When TaNiSi (space group F-43m) is calculated with LAK, the density of states within about 0.2 eV of the Fermi level is 0.659 states/eV per atom and the mean Fermi velocity is 4.056 10⁵ m/s.

We ran OFR2 on Au3Pd (space group I4/mmm, no. 139) and found that its density of states within about 0.2 eV of the Fermi level is 0.313 states/eV per atom and its energy relative to the Pmm2 structure is -36.11 meV/atom.

We ran HSE on Zr2S (space group P-3m1, no. 164) and found that its density of states within about 0.2 eV of the Fermi level is 0.252 states/eV per atom and its mean Fermi velocity is 5.297 10⁵ m/s.

When Ca2CoZnO2Se2 (space group P3m1) is calculated with GGA-PBEsol (remark: not the ground state), the density of states within about 0.2 eV of the Fermi level is 0.293 states/eV per atom, the spin polarisation near the Fermi level is -64.32 %, the shear modulus (Hill average) is 30.78 GPa, the Young's modulus (Hill average) is 80.34 GPa, the elastic constant C11 is 120.8 GPa and the elastic constant C12 is 55.90 GPa.

We ran BLYP on AuPd4Hf (space group F-43m, no. 216) and found that its density of states within about 0.2 eV of the Fermi level is 0.470 states/eV per atom.

We ran SCAN on PtGe2 (space group Fm-3m) (on the lattice of PtSn2) and found that its density of states within about 0.2 eV of the Fermi level is 0.469 states/eV per atom and its mean Fermi velocity is 7.531 10⁵ m/s.

When AlAuF6 (space group R-3, no. 148) (on the lattice of CuAlF6) is calculated with PBEsol+D3(BJ) (remark: doubtful: a missing or small moment may come from starting with too little spin, or none), the density of states within about 0.2 eV of the Fermi level is 1.334 states/eV per atom.

We ran GGA-PBEsol on Mo2ZrN (space group P4/nmm, no. 129) (on the lattice of ZrNb2N) and found that its density of states within about 0.2 eV of the Fermi level is 0.632 states/eV per atom.

We ran HISS+SOC on WTaSe3S (space group Pm, no. 6) (+1.5% biaxial strain in the (001) plane, other dimensions held) and found that its density of states within about 0.2 eV of the Fermi level is 0.320 states/eV per atom.

We ran HSE06+D3(BJ) on MoVS4 (space group Pm, no. 6) (on the lattice of ZrMoS4) and found that its density of states within about 0.2 eV of the Fermi level is 0.256 states/eV per atom.

When GaZnHf2 (space group Amm2, no. 38) is calculated with r2SCAN+SOC, the density of states within about 0.2 eV of the Fermi level is 0.635 states/eV per atom and the mean Fermi velocity is 4.724 10⁵ m/s.

When Ag2Pt5Pd (space group Immm, no. 71) is calculated with WC, the density of states within about 0.2 eV of the Fermi level is 0.969 states/eV per atom.

We ran r²SCAN on β-Nb2C (space group P-31m) and found that its density of states within about 0.2 eV of the Fermi level is 0.421 states/eV per atom.

We ran OFR2 on Al3Ni5 (space group Cmmm, no. 65) (+2% biaxial strain in the (010) plane) and found that its density of states within about 0.2 eV of the Fermi level is 0.466 states/eV per atom, its energy relative to the unstrained cell is 6.186 meV/atom and its mean in-plane stress, positive in tension is 4.416 GPa.

When Z-phase CrNbN (+3% shear strain between [100] and [001]) is calculated with SOGGA, the density of states within about 0.2 eV of the Fermi level is 0.373 states/eV per atom, the energy relative to the unstrained cell is 4.037 meV/atom and the shear stress is 3.951 GPa.

We ran WC on Al3PtRu2 (space group P4/mmm, no. 123) and found that its density of states within about 0.2 eV of the Fermi level is 0.483 states/eV per atom.